RuTeSe in Pmn21; r2SCAN; me* 0.77 m0
Na2AgAsSe4 in I-4; rev-vdW-DF2 (remark: doubtful); me* 0.24 m0
Cs2TaOI4Br in I4mm; WC; me* 0.59 m0
CaTaNO2 in I4/mcm; mBEEF; me* 0.35 m0
Rb2Li2SeTe in P4mm; MS-PBEl; me* 0.29 m0
Mg2Ta2O7 in C2/m; HSE06; me* 1.83 m0
AuCuHgGeS4 in I-4; HISS+SOC; me* 0.15 m0
Cd2Sn2S3Se in Cm; HISS; me* 0.41 m0
Sc2In2GaN5 in R-3m; revTPSS; me* 0.18 m0
Na3Bi2SbTe6 in C2/m; r²SCAN+D3(BJ); me* 0.16 m0
In2Ga5N7 in R3m; HSE06; me* 0.17 m0
NbVO5 in P4/nmm; TASK (remark: doubtful); me* 0.95 m0